First-principles data

hexagonal CoCu (space group P63/mmc), +1.5% biaxial strain parallel to (0001) | AM05 | D(E) averaged from about 0.2 eV below to about 0.2 eV above EF: 1.044 states/eV per atom | ⟨vF⟩: 3.026 10⁵ m/s | spin polarisation in the vicinity of the Fermi level: -66.85 % | max. atomic spin moment ms: 1.533 Bohr magnetons
tetragonal AlGaP2 (space group P-4m2), under 4.5 GPa | GFN1-xTB (tight binding) | volume: 21 A^3/atom